a-In–Ga–Zn–O with cation ratio In:Ga:Zn = 1:3:2, O atom (bonded to 1 In and 2 Zn; 3.87 Å from the defect) at interstitial H (charge -1; as a hydroxyl; nearest metals Zn at 2.6 Å, In at 2.6 Å, In at 2.7 Å, Ga at 3.0 Å and Ga at 3.1 Å) / r2SCAN (remark: not checked against measurements; a learned potential made the glass; metals trap two of the electrons, and in HSE06 such forms are almost never as stable as charge +1; without the cell's charged background, about 0.2 eV higher per unit of positive charge; with the core hole its sign may differ) / initial-state ΔBE(O 1s) vs. the O mean in the defect-free film: -0.46 eV / initial-state contribution to the O 1s binding energy shift, referenced to the same atom with no defect present: -0.29 eV
a-In–Ga–Zn–O with cation ratio In:Ga:Zn = 5:1:3, O atom (bonded to 1 Ga and 2 Zn; 2.90 Å from the defect) at interstitial H (charge -1; as H on metal; nearest metals In at 2.0 Å, In at 2.1 Å, In at 2.3 Å, Zn at 2.8 Å and Ga at 3.4 Å) / r2SCAN (remark: not checked against measurements; a learned potential made the glass; usually not the lowest form at this charge; without the cell's charged background, about 0.2 eV higher per unit of positive charge; with the core hole its sign may differ) / initial-state ΔBE(O 1s) vs. the O mean in the defect-free film: -0.20 eV / initial-state contribution to the O 1s binding energy shift, referenced to the same atom with no defect present: 0.02 eV